Computed values

HSE06 predicts that monoclinic La<sub>4</sub>Se<sub>3</sub>SCl<sub>4</sub> in Pm has a calculated band gap of 2.21 eV. PBEsol+DMFT predicts that rhombohedral MnPbF<sub>6</sub> in R-3 (in the PbReF<sub>6</sub> lattice) has a calculated band gap of 2.43 eV.